DFT results

When Cu5Al (001) in P2/m, no. 10 (thickness t = 6.3 Å) is calculated with EAM (force field), the surface energy σ is 1.30 J m-2. We ran PET-MAD-S 1.6 (machine-learned potential) on ordered Ga0.5Al0.5P (11-20) in P3m1, no. 156 (thickness t = 3.9 Å) and found that its surface energy σ is 0.72 J m-2. We ran PBE+D3(BJ) on ZnSiCS (11-20) in R3m, no. 160 (thickness t = 9.9 Å) (remark: doubtful: it includes the strain energy of another functional's geometry) and found that its surface energy σ is 1.05 J m-2. We ran WC on the (111) surface of PtCu3 in Pm-3m (6.5 Å film) (remark: doubtful: it includes the strain energy of another functional's geometry) and found that its surface energy σ is 1.81 J m-2. We ran GGA-PBE on ScNbO4 (001) in I41/a, no. 88 (thickness t = 10.6 Å) and found that its surface energy σ is 0.55 J m-2. We ran rSCAN on FeAs2 (010) in Pnnm, no. 58 (thickness t = 11.7 Å) (remark: doubtful: it includes the strain energy of another functional's geometry) and found that its surface energy σ is 1.40 J m-2. When Hf2NbN3 (001) in Cmcm, no. 63 (thickness t = 8.9 Å) is calculated with DFT-LDA (remark: doubtful: it includes the strain energy of another functional's geometry), the surface energy σ is 1.87 J m-2. We ran PET-MAD-S 1.6 (machine-learned potential) on the (11-20) surface of RuIr in R-3m (6.7 Å film) and found that its surface energy σ is 3.10 J m-2. We ran GGA-PBE on V2RuFe (110) in P4/mmm, no. 123 (thickness t = 8.3 Å) (remark: doubtful: it includes the strain energy of another functional's geometry) and found that its surface energy σ is 2.57 J m-2. When Sc2O3 (100) in C2/m, no. 12 (thickness t = 5.6 Å) is calculated with GGA-PBEsol, the surface energy σ is 0.92 J m-2. When MgO (110) in Fm-3m, no. 225 (thickness t = 4.5 Å) is calculated with rev-vdW-DF2, the surface energy σ is 2.69 J m-2. As measured, MgO (Fm-3m) has a mean surface energy of 1.2 J/m² (approximate experimental value). When ordered PtGe0.5Si0.5 (100) in Pmma, no. 51 (thickness t = 4.9 Å) is calculated with SevenNet-l3i5 (machine-learned potential), the surface energy σ is 0.66 J m-2. When AgCuIn4 (100) in I422, no. 97 (thickness t = 13.7 Å) is calculated with GGA-PBE, the surface energy σ is 0.55 J m-2. When ZrRuN2 (11-20) in R-3m, no. 166 (thickness t = 5.0 Å) is calculated with GGA-PBEsol (remark: doubtful: it includes the strain energy of another functional's geometry), the surface energy σ is 3.19 J m-2. We ran PET-MAD-S 1.6 (machine-learned potential) on the (100) surface of D022 TaPd3 in I4/mmm (7.9 Å film) and found that its surface energy σ is 2.18 J m-2. We ran GGA-PBE on the (11-20) surface of InAlN2 in P3m1 (5.0 Å film) and found that its surface energy σ is 1.46 J m-2.